According to optB86b-vdW, a bilayer of WSiGeN4 (N-Si-N-W-N-Ge-N from the bottom) on MoSi2N4 in AbBcBbA CaAbAaC stacking (stacking written from the bottom layer up, anion sites capitalized, lattice mismatch fully accommodated by strain) (remark: not checked against measurements) has a valence band edge referenced to the upper vacuum level of -5.802 eV and a CB edge position vs. top vacuum level of -4.600 eV.

According to r2SCAN+rVV10, a parallel bilayer of CdI2-type ZnBr2 on ZrSe2 in AbC AbC stacking (sites lettered from the bottom, anions in capitals, strained to a common lattice) (remark: not checked against measurements) has a VB edge position at Γ relative to E_vac on the upper side of -5.833 eV, a fraction of the VBM state localized on layer 1 from the bottom of 100 %, a fraction of the VBM state localized on layer 2 from the bottom of 0.00 %, a M-point conduction-band minimum (CBM) measured from the upper-surface vacuum level of -5.092 eV, a wavefunction weight on layer 1 from the bottom at the conduction band edge Ec of 99 % and a wavefunction weight on layer 2 from the bottom at the conduction band edge Ec of 1 %.

According to r2SCAN+rVV10, a parallel bilayer of H-WTe2 on SnS2 in AbC BcB stacking (sites lettered from the bottom, anions in capitals, strained to a common lattice) (remark: not checked against measurements; rough, as the gap is nearly or fully closed) has a K-point valence band edge referenced to the upper vacuum level of -4.953 eV, a fraction of the VBM state localized on layer 1 from the bottom of 0.00 %, a fraction of the VBM state localized on layer 2 from the bottom of 100 %, a M-point conduction-band minimum (CBM) measured from the upper-surface vacuum level of -4.909 eV, a wavefunction weight on layer 1 from the bottom at the conduction band edge Ec of 95 % and a wavefunction weight on layer 2 from the bottom at the conduction band edge Ec of 5 %.

According to DFT-LDA, two-layer GaS in parallel orientation (lower layer AbbA, upper layer BccB) (compressive normal stress of 2 GPa across the layers, letters run bottom to top, capital letters denote anions) (remark: not checked against measurements) has a valence band edge referenced to the upper vacuum level of -5.928 eV and a CB edge position vs. top vacuum level of -4.152 eV.

According to r²SCAN, SnS-type Janus monolayer Si2SSe having Si–S atoms on the top face and Si–Se atoms on the bottom face (energy-minimized from a polar starting model) (remark: not checked against measurements; another form is lower than the polar one) has a valence band edge referenced to the upper vacuum level of -5.436 eV and a CB edge position vs. top vacuum level of -3.901 eV.

According to rev-vdW-DF2 with spin-orbit coupling, a bilayer of PtSSe (S-Pt-Se from the bottom) on ZrS2 in AbC BcA stacking (sites lettered from the bottom, anions in capitals, strained to a common lattice) (remark: not checked against measurements) has a VBM energy at 0.28 of the way from Γ to K, with the vacuum level above the slab set to zero of -5.519 eV, a fraction of the VBM state localized on layer 1 from the bottom of 18 %, a fraction of the VBM state localized on layer 2 from the bottom of 82 %, a M-point conduction-band minimum (CBM) measured from the upper-surface vacuum level of -4.805 eV, a wavefunction weight on layer 1 from the bottom at the conduction band edge Ec of 99 % and a wavefunction weight on layer 2 from the bottom at the conduction band edge Ec of 1 %.

At the DFT-LDA level, a two-layer SnSSe on SnSe2 heterostructure in the AbC BaC stacking, with S-Sn-Se sequence from the bottom in the top layer (stacking written from the bottom layer up, anion sites capitalized, lattice mismatch fully accommodated by strain) (remark: not checked against measurements) shows a valence band edge referenced to the upper vacuum level of -5.912 eV and a CB edge position vs. top vacuum level of -5.427 eV.

At the rev-vdW-DF2 level, SnSSe (S-Sn-Se from the top) on ZrSe2 in the AbC AbC stacking (stacking written from the bottom layer up, anion sites capitalized, lattice mismatch fully accommodated by strain) (remark: not checked against measurements) shows a valence band edge referenced to the upper vacuum level of -6.089 eV and a CB edge position vs. top vacuum level of -5.797 eV.

At the DFT-LDA level, a bilayer of GaSe-type GaInS2 (S-In-Ga-S from the bottom) on GaSe-type GaInS2 (S-Ga-In-S from the bottom) in AbbA CbbC stacking (sites lettered from the bottom, anions in capitals) (remark: not checked against measurements) shows a valence band edge referenced to the upper vacuum level of -5.961 eV and a CB edge position vs. top vacuum level of -4.424 eV.

At the r2SCAN+rVV10 level, 6-layer WSe2 (stacking AbA, CaC, AbA, BcB, AbA, BcB) (stacking order: bottom → top, anions: uppercase) (remark: not checked against measurements) shows a VB edge position at Γ relative to E_vac on the upper side of -5.086 eV, a fraction of the VBM state localized on layer 1 from the bottom of 1 %, a fraction of the VBM state localized on layer 2 from the bottom of 7 %, a fraction of the VBM state localized on layer 3 from the bottom of 24 %, a fraction of the VBM state localized on layer 4 from the bottom of 39 % and a fraction of the VBM state localized on layer 5 from the bottom of 24 %.

At the r²SCAN level, a single quintuple layer of In2S2Se in the α-In2Se3 type with S-In-Se-In-S atomic sheets from the bottom (polar starting point (bottom metal in tetrahedra, top metal in octahedra), relaxed) (remark: not checked against measurements; another form is lower than the polar one) shows a valence band edge referenced to the upper vacuum level of -6.973 eV and a CB edge position vs. top vacuum level of -5.824 eV.

According to rev-vdW-DF2 with spin-orbit coupling, the antiparallel AbbA BaaB stacking of bilayer GaSe-prototype InTe (stacking order: bottom → top, anions: uppercase) (remark: not checked against measurements) has a top of the valence band at 0.14 of the distance from Γ to M referred to the vacuum level above of -5.159 eV, a fraction of the VBM state localized on layer 1 from the bottom of 50 %, a fraction of the VBM state localized on layer 2 from the bottom of 50 %, a M-point conduction-band minimum (CBM) measured from the upper-surface vacuum level of -4.340 eV, a wavefunction weight on layer 1 from the bottom at the conduction band edge Ec of 50 % and a wavefunction weight on layer 2 from the bottom at the conduction band edge Ec of 50 %.

According to rev-vdW-DF2, monolayer SnS2 on a polar monolayer of α-In2Se3-type Al2Se3 (1×1 on 1×1 cells, the polar layer strained to fit, the polar layer's dipole towards SnS2, which lies on its fourfold side) (remark: not checked against measurements; rough, as the gap is nearly or fully closed) has a valence band edge referenced to the upper vacuum level of -5.468 eV and a CB edge position vs. top vacuum level of -5.476 eV.

At the r²SCAN level, a single quintuple layer of In2Se2Te in the α-In2Se3 type with Se-In-Te-In-Se atomic sheets from the bottom (polar starting point (bottom metal in tetrahedra, top metal in octahedra), relaxed) (remark: not checked against measurements; another form is lower than the polar one) shows a valence band edge referenced to the upper vacuum level of -5.905 eV and a CB edge position vs. top vacuum level of -5.612 eV.

At the optB86b-vdW level, a two-layer PtSSe on HfS2 heterostructure in the AbC AcB stacking, with S-Pt-Se sequence from the bottom in the top layer (stacking written from the bottom layer up, anion sites capitalized, lattice mismatch fully accommodated by strain) (remark: not checked against measurements) shows a valence band edge referenced to the upper vacuum level of -5.540 eV and a CB edge position vs. top vacuum level of -4.664 eV.

At the DFT-LDA level, monolayer PbGeSe2 in the SnS structure, Ge and Se on top, Pb and Se at the bottom (energy-minimized from a polar starting model) (remark: not checked against measurements) shows a valence band edge referenced to the upper vacuum level of -5.053 eV and a CB edge position vs. top vacuum level of -4.105 eV.